Relaxed structures from a DFT study of Al(Me-amd) adsorbed on Al/Cu-terminated θ-CuAl2(101)

They can include metastable forms and reference structures, such as a clean host or a free molecule. Learned potentials proposed many of the starting structures, and made any amorphous part.

A slab (Al49C4Cu24H9N2), relaxed in rev-vdW-DF2 with the first 30 atoms held:
88
Lattice="12.0884 0 0 -3.0221 11.6434 0 0 0 25" pbc="T T F"
Al 3.979 2.763 6
Al 10.023 2.763 6
Al 0.957 6.644 6
Al 7.001 6.644 6
Al -2.065 10.525 6
Al 3.979 10.525 6
Cu 0 1.254 6.348
Cu 6.044 1.254 6.348
Cu 3.022 5.135 6.348
Cu 9.066 5.135 6.348
Cu 0 9.016 6.348
Cu 6.044 9.016 6.348
Al 0.957 3.626 6.696
Al 7.001 3.626 6.696
Al 3.979 7.507 6.696
Al 10.023 7.507 6.696
Al 0.957 11.388 6.696
Al 7.001 11.388 6.696
Al 2.065 1.235 7.896
Al 8.11 1.235 7.896
Al -0.957 5.116 7.896
Al 5.088 5.116 7.896
Al 2.065 8.997 7.896
Al 8.11 8.997 7.896
Cu 3.022 3.607 8.244
Cu 9.066 3.607 8.244
Cu 0 7.488 8.244
Cu 6.044 7.488 8.244
Cu 3.022 11.369 8.244
Cu 9.066 11.369 8.244
Al 5.049 2.073 8.591
Al 11.123 2.083 8.607
Al 2.046 5.986 8.569
Al 8.086 5.961 8.597
Al -0.984 9.837 8.582
Al 5.062 9.844 8.577
Al 0.95 3.609 9.737
Al 3.984 7.452 9.748
Al 0.984 11.306 9.731
Al 7.002 3.571 9.762
Al 10.049 7.441 9.765
Al 7.008 11.322 9.764
Cu 9.038 2.044 10.137
Cu 2.966 2.09 10.238
Cu 0.001 5.922 10.168
Cu 6.029 5.923 10.164
Cu 3.005 9.788 10.151
Cu 9.044 9.8 10.161
Al 3.996 4.475 10.317
Al 7.058 0.45 10.496
Al 0.974 0.477 10.5
Al 10.005 4.402 10.485
Al 0.983 8.237 10.496
Al 6.998 8.248 10.495
Al 5.109 1.948 11.535
Al 11.026 2.03 11.626
Al -1.002 9.699 11.631
Al 8.038 5.86 11.663
Al 5.02 9.736 11.656
Al 1.986 5.834 11.755
Cu 3.1 0.341 11.953
Cu 9.092 0.414 12.043
Cu -0.049 4.313 12.029
Cu 3.034 8.155 12.034
Cu 9.067 8.165 12.035
Cu 6.013 4.283 12.076
Al 7.743 2.527 12.337
Al 7.635 10.202 12.332
Al 1.474 2.442 12.43
Al -1.389 6.386 12.374
Al 4.693 6.409 12.35
Al 1.647 10.189 12.375
Al 3.687 3.955 12.981
H 0.187 0.427 13.856
N 1.803 1.712 14.214
C 0.88 0.667 14.674
N 3.63 3.083 14.692
H -1.617 11.381 14.946
C 2.777 2.109 15.046
H 5.358 4.198 15.082
H 0.27 1.005 15.528
C 4.741 3.44 15.585
H 5.395 2.579 15.798
H 3.328 0.392 16.192
C 2.929 1.405 16.367
H 4.384 3.874 16.532
H 1.958 1.287 16.864
H 3.606 1.926 17.046

A slab (Al49C4Cu24H9N2), relaxed in rev-vdW-DF2 with the first 30 atoms held:
88
Lattice="12.0884 0 0 -3.0221 11.6434 0 0 0 25" pbc="T T F"
Al 3.979 2.763 6
Al 10.023 2.763 6
Al 0.957 6.644 6
Al 7.001 6.644 6
Al -2.065 10.525 6
Al 3.979 10.525 6
Cu 0 1.254 6.348
Cu 6.044 1.254 6.348
Cu 3.022 5.135 6.348
Cu 9.066 5.135 6.348
Cu 0 9.016 6.348
Cu 6.044 9.016 6.348
Al 0.957 3.626 6.696
Al 7.001 3.626 6.696
Al 3.979 7.507 6.696
Al 10.023 7.507 6.696
Al 0.957 11.388 6.696
Al 7.001 11.388 6.696
Al 2.065 1.235 7.896
Al 8.11 1.235 7.896
Al -0.957 5.116 7.896
Al 5.088 5.116 7.896
Al 2.065 8.997 7.896
Al 8.11 8.997 7.896
Cu 3.022 3.607 8.244
Cu 9.066 3.607 8.244
Cu 0 7.488 8.244
Cu 6.044 7.488 8.244
Cu 3.022 11.369 8.244
Cu 9.066 11.369 8.244
Al 5.051 2.073 8.592
Al 11.122 2.083 8.607
Al 2.047 5.985 8.569
Al 8.087 5.961 8.597
Al -0.983 9.837 8.582
Al 5.063 9.844 8.578
Al 0.95 3.607 9.736
Al 3.984 7.453 9.748
Al 0.984 11.307 9.731
Al 7.002 3.572 9.765
Al 10.049 7.442 9.766
Al 7.007 11.323 9.764
Cu 9.037 2.045 10.137
Cu 2.968 2.088 10.234
Cu 0.001 5.923 10.167
Cu 6.03 5.923 10.164
Cu 3.005 9.79 10.15
Cu 9.045 9.801 10.161
Al 3.999 4.473 10.316
Al 0.974 0.478 10.502
Al 7.054 0.454 10.497
Al 10.005 4.403 10.485
Al 0.98 8.24 10.497
Al 7 8.248 10.495
Al 5.104 1.949 11.546
Al 11.026 2.031 11.626
Al -1.002 9.701 11.637
Al 1.987 5.84 11.749
Al 8.038 5.86 11.665
Al 5.021 9.738 11.655
Cu 3.098 0.345 11.954
Cu 9.091 0.415 12.043
Cu -0.044 4.313 12.026
Cu 3.033 8.159 12.033
Cu 9.068 8.165 12.036
Cu 6.01 4.284 12.081
Al 7.742 2.528 12.339
Al 4.698 6.418 12.345
Al 7.637 10.206 12.332
Al 1.474 2.436 12.432
Al -1.387 6.385 12.373
Al 1.648 10.195 12.372
Al 3.682 3.966 12.977
H 0.214 0.414 13.871
N 1.768 1.769 14.246
C 0.845 0.729 14.714
N 3.57 3.173 14.72
C 2.698 2.223 15.096
H 5.287 4.303 15.113
H -1.646 11.479 15.08
H 0.171 1.1 15.504
C 4.633 3.595 15.642
H 5.262 2.75 15.963
H 3.191 0.602 16.405
C 2.776 1.621 16.473
H 4.231 4.111 16.529
H 1.776 1.533 16.916
H 3.405 2.202 17.149

A slab (Al49C4Cu24H9N2), relaxed in rev-vdW-DF2 with the first 30 atoms held:
88
Lattice="12.0884 0 0 -3.0221 11.6434 0 0 0 25" pbc="T T F"
Al 3.979 2.763 6
Al 10.023 2.763 6
Al 0.957 6.644 6
Al 7.001 6.644 6
Al -2.065 10.525 6
Al 3.979 10.525 6
Cu 0 1.254 6.348
Cu 6.044 1.254 6.348
Cu 3.022 5.135 6.348
Cu 9.066 5.135 6.348
Cu 0 9.016 6.348
Cu 6.044 9.016 6.348
Al 0.957 3.626 6.696
Al 7.001 3.626 6.696
Al 3.979 7.507 6.696
Al 10.023 7.507 6.696
Al 0.957 11.388 6.696
Al 7.001 11.388 6.696
Al 2.065 1.235 7.896
Al 8.11 1.235 7.896
Al -0.957 5.116 7.896
Al 5.088 5.116 7.896
Al 2.065 8.997 7.896
Al 8.11 8.997 7.896
Cu 3.022 3.607 8.244
Cu 9.066 3.607 8.244
Cu 0 7.488 8.244
Cu 6.044 7.488 8.244
Cu 3.022 11.369 8.244
Cu 9.066 11.369 8.244
Al 5.056 2.076 8.609
Al 11.118 2.073 8.603
Al 2.054 5.964 8.599
Al 8.087 5.954 8.587
Al -0.966 9.84 8.581
Al 5.081 9.848 8.622
Al 10.033 7.446 9.735
Al 0.962 3.573 9.758
Al 7.014 3.565 9.766
Al 3.983 7.458 9.758
Al 0.948 11.341 9.779
Al 7.019 11.341 9.77
Cu -0.016 5.937 10.132
Cu 6.032 5.927 10.142
Cu 9.058 9.801 10.129
Cu 2.993 2.062 10.206
Cu 9.061 2.052 10.164
Cu 3.006 9.817 10.155
Al 0.976 0.527 10.4
Al 6.997 0.507 10.5
Al 3.986 4.393 10.515
Al 10.023 4.401 10.494
Al 0.967 8.268 10.509
Al 7.015 8.265 10.521
Al 11.131 2.045 11.65
Al 5.032 1.975 11.656
Al 2.016 5.894 11.656
Al 8.051 5.86 11.664
Al -1.024 9.742 11.659
Al 5.057 9.786 11.677
Cu 9.059 0.446 12.029
Cu 0.017 4.334 12.002
Cu 6.05 4.307 12.04
Cu 3.042 8.207 12.045
Cu 9.084 8.156 11.999
Cu 2.936 0.411 12.083
Al -1.356 6.397 12.337
Al 4.735 6.463 12.316
Al 1.674 10.324 12.333
Al 7.796 10.37 12.307
Al 7.692 2.521 12.369
Al 1.818 2.731 12.48
Al 0.689 0.298 13.214
H 3.657 4.207 14.003
N 2.126 2.83 14.407
N 0.558 1.19 14.912
C 3.137 3.781 14.874
H 10.931 0.05 15.272
C 1.389 2.173 15.307
H 2.694 4.62 15.437
H 3.904 3.295 15.499
C 11.623 0.691 15.838
H 11.031 1.511 16.274
H 12.049 0.081 16.652
C 1.491 2.557 16.759
H 1.079 3.568 16.914
H 2.544 2.591 17.07
H 0.96 1.862 17.413

A slab (Al49C4Cu24H9N2), relaxed in rev-vdW-DF2 with the first 30 atoms held:
88
Lattice="12.0884 0 0 -3.0221 11.6434 0 0 0 25" pbc="T T F"
Al 3.979 2.763 6
Al 10.023 2.763 6
Al 0.957 6.644 6
Al 7.001 6.644 6
Al -2.065 10.525 6
Al 3.979 10.525 6
Cu 0 1.254 6.348
Cu 6.044 1.254 6.348
Cu 3.022 5.135 6.348
Cu 9.066 5.135 6.348
Cu 0 9.016 6.348
Cu 6.044 9.016 6.348
Al 0.957 3.626 6.696
Al 7.001 3.626 6.696
Al 3.979 7.507 6.696
Al 10.023 7.507 6.696
Al 0.957 11.388 6.696
Al 7.001 11.388 6.696
Al 2.065 1.235 7.896
Al 8.11 1.235 7.896
Al -0.957 5.116 7.896
Al 5.088 5.116 7.896
Al 2.065 8.997 7.896
Al 8.11 8.997 7.896
Cu 3.022 3.607 8.244
Cu 9.066 3.607 8.244
Cu 0 7.488 8.244
Cu 6.044 7.488 8.244
Cu 3.022 11.369 8.244
Cu 9.066 11.369 8.244
Al 5.057 2.076 8.608
Al 11.119 2.073 8.603
Al 2.054 5.963 8.6
Al 8.088 5.954 8.586
Al -0.966 9.84 8.58
Al 5.082 9.849 8.622
Al 10.034 7.445 9.735
Al 0.962 3.571 9.761
Al 7.016 3.565 9.765
Al 3.984 7.458 9.758
Al 0.95 11.34 9.778
Al 7.02 11.341 9.771
Cu -0.015 5.937 10.133
Cu 6.034 5.927 10.141
Cu 9.059 9.801 10.129
Cu 2.993 2.063 10.206
Cu 9.064 2.052 10.165
Cu 3.008 9.816 10.154
Al 0.978 0.527 10.398
Al 7 0.506 10.499
Al 3.988 4.394 10.513
Al 10.025 4.399 10.495
Al 0.968 8.267 10.509
Al 7.016 8.266 10.521
Al 5.035 1.975 11.651
Al 11.133 2.04 11.659
Al 2.017 5.892 11.657
Al 8.053 5.86 11.663
Al -1.023 9.743 11.659
Al 5.057 9.786 11.677
Cu 9.06 0.446 12.03
Cu 0.019 4.333 12.004
Cu 6.052 4.307 12.038
Cu 3.043 8.206 12.044
Cu 9.085 8.157 12
Cu 2.944 0.411 12.078
Al -1.355 6.397 12.337
Al 4.734 6.46 12.315
Al 1.678 10.323 12.333
Al 7.798 10.372 12.308
Al 7.693 2.521 12.369
Al 1.809 2.722 12.487
Al 0.701 0.285 13.214
H 3.748 4.081 13.972
N 2.13 2.821 14.414
C 3.153 3.78 14.848
N 0.625 1.128 14.938
C 1.428 2.14 15.321
H 2.713 4.697 15.272
H 8.198 11.388 15.422
H 3.854 3.339 15.573
C 11.794 0.54 15.917
H 11.071 1.281 16.296
H 0.234 0.091 16.774
C 1.499 2.488 16.784
H 2.143 3.348 16.98
H 0.492 2.721 17.16
H 1.869 1.631 17.368

A slab (Al49C4Cu24H9N2), relaxed in rev-vdW-DF2 with the first 30 atoms held:
88
Lattice="12.0884 0 0 -3.0221 11.6434 0 0 0 25" pbc="T T F"
Al 3.979 2.763 6
Al 10.023 2.763 6
Al 0.957 6.644 6
Al 7.001 6.644 6
Al -2.065 10.525 6
Al 3.979 10.525 6
Cu 0 1.254 6.348
Cu 6.044 1.254 6.348
Cu 3.022 5.135 6.348
Cu 9.066 5.135 6.348
Cu 0 9.016 6.348
Cu 6.044 9.016 6.348
Al 0.957 3.626 6.696
Al 7.001 3.626 6.696
Al 3.979 7.507 6.696
Al 10.023 7.507 6.696
Al 0.957 11.388 6.696
Al 7.001 11.388 6.696
Al 2.065 1.235 7.896
Al 8.11 1.235 7.896
Al -0.957 5.116 7.896
Al 5.088 5.116 7.896
Al 2.065 8.997 7.896
Al 8.11 8.997 7.896
Cu 3.022 3.607 8.244
Cu 9.066 3.607 8.244
Cu 0 7.488 8.244
Cu 6.044 7.488 8.244
Cu 3.022 11.369 8.244
Cu 9.066 11.369 8.244
Al 5.078 2.078 8.581
Al 11.124 2.086 8.622
Al 2.052 5.954 8.603
Al 8.078 5.957 8.609
Al -0.98 9.835 8.587
Al 5.076 9.845 8.599
Al 0.966 11.327 9.734
Al 0.974 3.578 9.769
Al 6.992 3.579 9.781
Al 10.036 7.446 9.766
Al 3.984 7.455 9.757
Al 7.005 11.34 9.759
Cu 3.014 2.039 10.129
Cu 3.006 9.82 10.132
Cu 9.054 9.808 10.142
Cu 9.05 2.055 10.155
Cu -0.006 5.933 10.162
Cu 6.015 5.943 10.205
Al 3.999 4.407 10.401
Al 0.97 0.503 10.522
Al 7.01 0.507 10.509
Al 10.02 4.388 10.5
Al 0.954 8.284 10.493
Al 7.008 8.274 10.514
Al 2.064 5.928 11.646
Al 5.019 1.982 11.66
Al 11.102 2.025 11.677
Al 8.055 5.855 11.655
Al -1.016 9.742 11.665
Al 5.037 9.775 11.655
Cu 3.039 0.395 11.999
Cu 9.087 0.445 12.045
Cu -0.006 4.328 12.028
Cu 3.036 8.217 11.999
Cu 9.072 8.187 12.039
Cu 5.957 4.296 12.088
Al 1.757 2.613 12.307
Al 7.718 2.563 12.334
Al 1.665 10.279 12.337
Al 7.753 10.339 12.318
Al -1.373 6.403 12.369
Al 4.84 6.616 12.476
Al 3.71 4.187 13.219
H 6.813 7.914 14.012
N 5.122 6.738 14.407
N 3.547 5.103 14.902
C 6.154 7.677 14.861
H 5.726 8.629 15.217
H 1.955 3.813 15.327
C 4.349 6.112 15.296
H 6.789 7.243 15.649
C 2.525 4.607 15.829
H 1.811 5.398 16.111
H 2.961 4.18 16.747
C 4.322 6.533 16.741
H 3.309 6.877 17.003
H 5.02 7.344 16.954
H 4.553 5.683 17.4
